First-principles data

formula; system; functional; remark; activation barrier from the separately adsorbed reactants [eV]
Langmuir–Hinshelwood step MoF6* + Si* → MoF5* + SiF* on the (110) surface of Mo precovered with 10.7 Si per nm²; A = 1.12 nm²; rev-vdW-DF2; "this method missed its lab check on clean surfaces' barriers; the surface itself rearranges; an adsorbed state may be short-lived; only an estimate, as no saddle converged; further bonds break past the saddle"; 0.55
reaction Ru(C2H5)Cp(CO)2* + O* → Ru(CH3CH)Cp(CO)2* + OH* on Ru(0001); -; r2SCAN+rVV10//rev-vdW-DF2; the same calculation in rev-vdW-DF2 missed its lab check; 1.41